{"compound": "BaYO2Cl", "space_group": "P4mm, No. 99", "method": "PET-MAD-S 1.6+D3(BJ) (machine-learned potential)", "wavenumber of the lowest-lying optical phonon at the Brillouin zone centre (negative if imaginary) [1/cm]": 115.6, "average lattice thermal conductivity at 300 K [W/m-K]": 9.073, "basal-plane (⊥ c) lattice thermal conductivity at T = 300 K [W/m-K]": 12.05, "c-axis lattice thermal conductivity at 300 K [W/m-K]": 3.123, "isotopically pure lattice thermal conductivity κ_pure at 300 K, averaged over x, y and z [W/m-K]": 9.117}
{"compound": "Sr2RuN2", "space_group": "I4/mmm", "method": "DFT-LDA", "volume [Å³/atom]": 18}